Calculated properties

| Crystal | System | Method | Remark | Result |
|---|---|---|---|---|
| clean surface of InGaZnO4 in the amorphous phase | surface Zn atom (bonded to 3 O, and to Cl of the adsorbate; 1.6 Å below the adsorbate-free surface's top heavy atom; one of 2 alike) beside reacted MoO2Cl2 (split into ClMoO2 (on Ga and O) and Cl (on Zn)), coverage 0.86 per nm² | r²SCAN ΔSCF on r²SCAN+rVV10 geometries | its lab check passed, but had no case like this; one small patch, and a learned potential made the glass; other products may be lower | Zn 2p3/2 BE shift from the substrate signal 0.23 eV; initial-state part of BE(Zn 2p3/2) − BE(substrate Zn 2p3/2) 0.10 eV; final-state contribution to the Zn 2p3/2 core-level shift relative to the substrate peak 0.13 eV |
| fluorinated wurtzite ZnO(0001), with 5.6 bridging F per nm² | surface Zn atom (bonded to 3 O and F; 1.3 Å below the surface's top heavy atom; one of 6 alike) | HSE06 ΔSCF on r²SCAN+rVV10 geometries | its lab check passed, but had no case like this; the slab has an unscreened polarization field; the slab's own field lowers the top's lines by roughly 0.2 eV against the substrate's | Zn 2p3/2 BE shift from the substrate signal 0.39 eV |